First-principles data

Bi1 Ru1 Sb1 [P21/c, #14], (0 1 0) surface plane, 10.2 Å film
functional: SCAN+rVV10
work function: 4.66 eV